First-principles data

* YScGa2O6 (P-3m1), -3% biaxial strain in the (10-10) plane: CHGNet 0.3.0 (machine-learned potential) average volume per atom 11.8 Å^3/atom